Calculated properties

Within a calculation of effective masses (r2SCAN on HSE06's structure, without spin-orbit coupling), orthorhombic PTO (Amm2) is found to have a ⟨mh*⟩ (r²SCAN) of 0.53 m0, an electron DOS mass of 1.10 m0, an electron effective mass in the lightest direction of 0.65 m0, a maximum directional electron effective mass of 1.73 m0, an energy separation to the next conduction band at the CBM of 0.57 eV and a DOS effective mass md* for holes of 0.58 m0.

Within a calculation of effective masses (r2SCAN on HSE06's structure, without spin-orbit coupling), SrPoO3 (R3c) is found to have a ⟨mh*⟩ (r²SCAN) of 0.35 m0, an electron DOS mass of 3.83 m0, an electron effective mass in the lightest direction of 0.61 m0, a maximum directional electron effective mass of 0.90 m0, an energy separation to the next conduction band at the CBM of 0.15 eV and a DOS effective mass md* for holes of 0.34 m0.

rhombohedral CdMgO₆Ti₂ (R3) was studied in a calculation of effective masses (r2SCAN on HSE06's structure, without spin-orbit coupling), where its ⟨mh*⟩ (r²SCAN) equals 1.93 m0, its electron DOS mass equals 12.07 m0, its electron effective mass in the lightest direction equals 3.00 m0, its maximum directional electron effective mass equals 6.22 m0, its energy separation to the next conduction band at the CBM equals 0.32 eV and its DOS effective mass md* for holes equals 2.82 m0.

BaTeO3 (R3m) was studied in a calculation of effective masses (r2SCAN on HSE06's structure, without spin-orbit coupling), where its ⟨mh*⟩ (r²SCAN) equals 0.32 m0, its electron DOS mass equals 0.80 m0, its electron effective mass in the lightest direction equals 0.48 m0, its maximum directional electron effective mass equals 0.48 m0, its energy separation to the next conduction band at the CBM equals 0.00 eV and its DOS effective mass md* for holes equals 0.30 m0.

rhombohedral O₃Pb₂Rb₂ (R3̄m) was studied in a calculation of effective masses (r2SCAN on HSE06's structure, without spin-orbit coupling), where its ⟨mh*⟩ (r²SCAN) equals 0.38 m0, its electron DOS mass equals 0.80 m0, its electron effective mass in the lightest direction equals 0.42 m0, its maximum directional electron effective mass equals 0.61 m0, its energy separation to the next conduction band at the CBM equals 0.00 eV and its DOS effective mass md* for holes equals 0.36 m0.

trigonal GaLiN (P3̄m1) was studied in a calculation of effective masses (r2SCAN on HSE06's structure, without spin-orbit coupling), where its ⟨mh*⟩ (r²SCAN) equals 0.59 m0, its electron DOS mass equals 0.93 m0, its electron effective mass in the lightest direction equals 0.37 m0, its maximum directional electron effective mass equals 0.44 m0, its energy separation to the next conduction band at the CBM equals 3.44 eV and its DOS effective mass md* for holes equals 2.46 m0.

antifluorite lithium selenide (Fm3̄m) was studied in a calculation of effective masses (r2SCAN on HSE06's structure, without spin-orbit coupling), where its ⟨mh*⟩ (r²SCAN) equals 1.01 m0, its electron DOS mass equals 0.81 m0, its electron effective mass in the lightest direction equals 0.38 m0, its maximum directional electron effective mass equals 0.38 m0, its energy separation to the next conduction band at the CBM equals 3.40 eV and its DOS effective mass md* for holes equals 3.25 m0.

Within a calculation of effective masses (r2SCAN on HSE06's structure, without spin-orbit coupling), orthorhombic BaO₂Sr (Pmmn) is found to have a ⟨mh*⟩ (r²SCAN) of 1.02 m0, an electron DOS mass of 0.70 m0, an electron effective mass in the lightest direction of 0.41 m0, a maximum directional electron effective mass of 0.85 m0, an energy separation to the next conduction band at the CBM of 1.45 eV and a DOS effective mass md* for holes of 4.68 m0.

Within a calculation of effective masses (r2SCAN on HSE06's structure, without spin-orbit coupling), trigonal InO₃Ti (P3̄1m) is found to have a ⟨mh*⟩ (r²SCAN) of 0.72 m0, an electron DOS mass of 4.30 m0, an electron effective mass in the lightest direction of 0.87 m0, a maximum directional electron effective mass of 1.82 m0, an energy separation to the next conduction band at the CBM of 0.52 eV and a DOS effective mass md* for holes of 1.06 m0.

monoclinic CaGaN₃Si (Cc) was studied in a calculation of effective masses (r2SCAN on HSE06's structure, without spin-orbit coupling), where its ⟨mh*⟩ (r²SCAN) equals 2.79 m0, its electron DOS mass equals 1.00 m0, its electron effective mass in the lightest direction equals 0.69 m0, its maximum directional electron effective mass equals 1.80 m0, its energy separation to the next conduction band at the CBM equals 0.13 eV and its DOS effective mass md* for holes equals 4.78 m0.

orthorhombic AlGaN₂ (Pmm2) was studied in a calculation of effective masses (r2SCAN on HSE06's structure, without spin-orbit coupling), where its ⟨mh*⟩ (r²SCAN) equals 0.77 m0, its electron DOS mass equals 0.26 m0, its electron effective mass in the lightest direction equals 0.25 m0, its maximum directional electron effective mass equals 0.28 m0, its energy separation to the next conduction band at the CBM equals 0.48 eV and its DOS effective mass md* for holes equals 1.61 m0.